DFT results

With r²SCAN, we obtain for a substitutional Pd dopant (Pd_Ir) in iridium (Ir) (remark: the same calculation in PBEsol missed its lab check) a V_rel of 0.5 Å3, a biaxial strain coefficient of the formation energy, (111) plane, tensile strain positive of -18 meV/% and a strain coefficient of the formation energy for uniaxial stress along [100], tension positive of -5 meV/%.

With ωB97M-V with measured sublimation enthalpies and rev-vdW-DF2's formation energy of the solid, we obtain for the net deposition reaction TaF5 (g) + 39⁄4 SiH2Cl2 (g) -> TaSi2 (s) + 5⁄4 SiF4 (g) + 13⁄2 SiHCl3 (g) + 13⁄2 H2 (g) (remark: this method missed its lab check) a ΔH_rxn(298 K) of -3.72 eV.

Calculations on a Zn atom (neighbours O at 1.98, 1.99, 2.15 and 2.16 Å; H at 1.74 Å; nearest metal Zn at 2.60 Å; 1.74 Å from the defect) at interstitial H (charge -1; as H on metal; nearest metals Zn at 1.7 Å, Zn at 1.7 Å, Zn at 1.8 Å, In at 2.9 Å and Zn at 3.3 Å) in amorphous phase of In-Ga-Zn-O with 5:1:6 cation stoichiometry with r²SCAN (remark: not checked against measurements; a learned potential made the glass; usually not the lowest form at this charge; includes a lasting rearrangement of the glass; without the cell's charged background, about 0.2 eV higher per unit of positive charge; with the core hole its sign may differ) yield an initial-state Zn 1s core-level binding energy shift relative to the Zn average in the defect-free film of 0.49 eV and a change in the atom's initial-state Zn 1s binding energy on introducing the defect of 0.43 eV.

With r2SCAN+rVV10, we obtain for the reaction O-ZrCl3* + H → O-ZrCl2* + HCl (ligand's removal by a hydrogen atom; following O-H* + ZrCl4 → O-ZrCl3* + HCl; the grafted Zr is bonded to one O and one OH of the surface) on α-cristobalite SiO2(101) slab with 4.9 single Si–OH groups per square nanometer of surface (1.63 nm² cell) (remark: not checked against measurements) an Ea (from the adsorbed state) of 0.18 eV, an ETS relative to the separated reactants of 0.14 eV, a ΔE‡_rev (adsorbed products → TS) of 0.27 eV and an overall energy barrier including desorption (largest rise from any state to a subsequent one) of 0.59 eV.

Calculations on an In atom (neighbours O at 2.08, 2.19, 2.21, 2.22, 2.30 and 2.33 Å; nearest metal Ga at 2.96 Å; 6.39 Å from the defect) at an O vacancy holding one H (charge 0; as H on metal; the missing O was bonded to 1 In and 3 Zn; nearest metals Zn at 1.7 Å, Zn at 1.9 Å, Zn at 2.6 Å, In at 2.7 Å and Ga at 3.2 Å) in amorphous InGaZnO4 with LAK on r2SCAN geometries (remark: not checked against measurements; a learned potential made the glass; the isotropic part lacks core polarization; this form is never the stable one in HSE06) yield an A_iso(¹¹⁵In) of 20.8 MHz, a ¹¹⁵In HFCC (smallest-magnitude principal component) of 20.3 MHz, an intermediate-magnitude principal value of the ¹¹⁵In hyperfine tensor of 20.3 MHz and a principal hyperfine parameter Aii of ¹¹⁵In (largest in magnitude) of 21.7 MHz.

With PBEsol on r2SCAN+rVV10 geometries, we obtain for a shorted capacitor of monoclinic (P21/c) ZrO2 (001) between Ru(0001) electrodes (8 cation planes thick, clamped to the polar phase's lattice, twofold axis a along the polar phase's long axis, hcp Ru strained to fit the film, abrupt single-domain model) (remark: not checked against measurements; the electrode is strained by up to 5.5%) a relative energy E_rel (reference: same electrode/film/electrode stack with a polar film) of -42 meV per formula unit and a part of the energy relative to the polar capacitor that comes from the two interfaces and the field of 0.04 J/m².

Calculations on a Cl atom (in ClMoO2; bonded to Mo, and to W of the surface) of reacted MoO2Cl2 (split into ClMoO2 (on W) and Cl (on W)) on bare W(110) slab (coverage 0.88 per nm²) with PBEsol ΔSCF on r2SCAN+rVV10 geometries (remark: not checked against measurements; other products may be lower) yield a Cl 2p3/2 CLS vs. Mo-bonded Cl in gas-phase MoO2Cl2 (WF of the adsorbate-free surface added) of -2.71 eV.

With rev-vdW-DF2, we obtain for an adlayer of dmbd on Ru(0001) (1.02 nm² cell, dmbd: 2,3-dimethylbutadiene) a WF at 1.0 per nm² of 4.28 eV, an average QTAIM (Bader) charge per adsorbate at 1.0 nm⁻² of -0.52 e, a WF at 2.0 per nm² of 3.66 eV, an average QTAIM (Bader) charge per adsorbate at 2.0 nm⁻² of -0.54 e, a WF at 2.9 per nm² of 3.29 eV and an average QTAIM (Bader) charge per adsorbate at 2.9 nm⁻² of -0.60 e.

Calculations on the aqueous cleavage of the Sc-O bond of Sc(OH)F(H2O)-OSc(OH)2(H2O) (a cluster model of Sc2O3) by H3PO4 (3 further explicit waters, etchant at 1 mol/L, a path on which the metal first binds the new group) with LC-ωPBE-D3(BJ)/SMD//B3LYP-D4 (remark: this method missed its lab check; the change with temperature is unreliable; rough, as its top isn't a saddle; the metal has fewer neighbors than in many solids, so may react far more easily than its film; the metal may hold too few waters; ωB97M-V's barriers on metals are below measured ones; forms with a further bridge, which can be much lower, were left out) yield a decadic logarithm of the Eyring–Polanyi rate per bond in s⁻¹ at 80 °C with etchant at 1 mol dm⁻³ of 8.9 and a decadic logarithm of the Eyring–Polanyi rate per bond in s⁻¹ at 160 °C with etchant at 1 mol dm⁻³ of 9.8.

Calculations on H trapped at a vacancy in Os (P63/mmc) (H next to 3 Os, including the vacancy's formation, H taken from H2 gas) with RPBE on rescaled r2SCAN geometries (remark: not checked against measurements) yield a solution energy without ZPE correction of 3.25 eV and an energy of dissolution (r2SCAN ZPVE included) of 3.30 eV.

With HSE06-D3(BJ)//r2SCAN+rVV10, we obtain for the reaction O-H* + HfCp(OMe)3 → O-Hf(OMe)3* + CpH (HfCp(OMe)3 = (cyclopentadienyl)trimethoxohafnium) on Cu2O(100) with 5.6 bridging OH per nm² (a model of copper's native oxide) (1.43 nm² cell) (remark: r2SCAN+rVV10 missed its lab check on barriers) an Ea from the adsorbed state of 0.93 eV and a TS energy relative to separated reactants of -0.39 eV.

Calculations on one W atom on a perfect, vacancy-free 1T-PtSe2 ML sheet (freestanding) (at the transition state for passing through) with r2SCAN+rVV10 (remark: the spin state depends on the k-mesh) yield a Hirshfeld atomic spin moment, W of 0.88 μ_B and a net magnetic moment (spin) of 2 μ_B.

Calculations on an In atom (neighbours O at 2.13, 2.15, 2.16, 2.16, 2.17 and 2.60 Å; nearest metal Ga at 2.97 Å; 4.24 Å from the defect) at an O vacancy (charge +1; the missing O was bonded to 2 In and 1 Ga; nearest metals Ga at 1.8 Å, In at 2.1 Å, In at 2.7 Å, In at 2.9 Å and In at 3.7 Å) in amorphous In-Ga-O with In:Ga = 3:1 with LAK on r2SCAN geometries (remark: not checked against measurements; a learned potential made the glass; the isotropic part lacks core polarization; this form is never the stable one in HSE06) yield an A_iso(¹¹⁵In) of 51.5 MHz, a ¹¹⁵In HFCC (smallest-magnitude principal component) of 49.9 MHz, an intermediate-magnitude principal value of the ¹¹⁵In hyperfine tensor of 50.2 MHz and a principal hyperfine parameter Aii of ¹¹⁵In (largest in magnitude) of 54.4 MHz.

Calculations on the gas-phase dissociative electron attachment e⁻ + Zn(NH2)2 → Zn(NH2)⁻ + NH2 with r2SCAN-D4//ωB97X-D3(BJ) (remark: not checked against measurements) yield a reaction threshold energy from thermochemistry at 0 K of 2.32 eV.

With HSE, we obtain for the Zn-O pair (Zn_Si–O_i) in silicon (Si) (charge -1, spin 1/2, about Cs symmetry, nucleus: O with 2 Si at 1.63 Å, part of the defect, 1.63 Å from the atom with the most spin) a p-orbital spin population in the atom's PAW sphere of 0.030 electrons.

Calculations on Co substituting for Ru at the Σ3 (112)[1-10] symmetric tilt grain boundary in CsCl-type RuAl (1.15 solute atoms per nm²) with GGA-PBEsol (remark: not checked against measurements) yield a segregation energy relative to the equivalent site in bulk RuAl (negative if bound), most stable site of 0.01 eV.

With r2SCAN+rVV10, we obtain for rutile-phase TiO2 ((001) film strained 25% of the way to the lattice of MoO2, space group I212121) (remark: not checked against measurements; its symmetry isn't settled) an O character of the VBM of 0.95, a Ti character of the VBM of 0.05 and a Ti character of the CBM of 0.96.

With HSE, we obtain for a C atom occupying an O lattice site (C_O) in monoclinic hafnium oxide (charge -1, spin 1/2, on the O site with 4 Hf at a mean 2.20 Å, about C1 symmetry, nucleus: O with 3 Hf at 2.04 to 2.15 Å, 2.91 Å from the atom with the most spin) (remark: this charge is never the stable one) a p-orbital spin population in the atom's PAW sphere of 0.019 electrons.

Calculations on La6Ge3I5 (C2/m, No. 12) (r2SCAN structure, axes b < c < a) with r²SCAN (remark: without dispersion, so weakly bound layers or chains may lie too far apart) yield a resistivity scaling figure of merit ρλ (constant-λ approximation, from orientation-averaged σ) of 72.5 ×10⁻¹⁶ Ω m².

Calculations on a F atom occupying an O lattice site (F_O) in zirconia (ZrO2) (Pca21, No. 29) (on the 4a site with 3 Zr + 1 O neighbours at a mean 2.23 Å) with DD-RSH-CAM (remark: this method missed its lab check on levels) yield a photoluminescence linewidth at 300 K for recombination of a valence-band hole with the defect in charge state 0 of 0.68 eV.

With r2SCAN+rVV10, we obtain for a surface O atom (bonded to H and 2 Al, and to In of the adsorbate; donating 2 H bonds to O; 0.1 Å above the adsorbate-free surface's top heavy atom) beside intact adsorbed InMe3 on hydroxylated α-Al2O3(0001) surface with 15.3 bridging OH groups per nm² (coverage 0.73 per nm²) a bonded O–H distance of 0.98 Å, a shortest O–Al bond of 1.87 Å, a largest bonded O–Al distance of 2.04 Å, a bond length between surface O and adsorbate In of 2.33 Å and a minimum hydrogen–acceptor distance in hydrogen bonds donated to oxygen of 2.04 Å.

With DD-PBE0 + transition-state theory with r2SCAN prefactors, we obtain for H_i in a-Ga-Zn-O (Ga:Zn = 2:1) (168-atom sample no. 3) (remark: a learned potential made the glass; the activation energy is too high, to judge by measurements) an Ea of defect diffusion in charge state +1, 100–400 °C of 1.32 eV and a base-10 logarithm of the diffusivity prefactor D0 in cm²/s in the +1 charge state, 100–400 °C of -1.8.

Calculations on the reaction N-H* + SiH3(NiPr2) → N-SiH3* + HNiPr2 (first ligand exchange) on AlN(10-10) with NH2 on every surface Al and H on every surface N, one per atom (0.93 nm² cell) with HSE06-D3(BJ)//r2SCAN+rVV10 (remark: r2SCAN+rVV10 missed its lab check on barriers; a higher saddle may lie on the way) yield an activation barrier from the adsorbed state of 0.75 eV, a transition state energy with respect to the isolated reactants of 0.16 eV, a ΔE‡_rev (adsorbed products) of 0.83 eV and an overall energy barrier including desorption (largest rise from any state to a later one) of 0.78 eV.

Calculations on isolated Na atom on substrate-free 1H-MoS2 single layer with a through-thickness S divacancy, one S atom missing from each face at the same lateral site with r2SCAN+rVV10 (remark: not checked against measurements) yield an activation energy for penetration of the sheet from the site where it lands of 6.37 eV.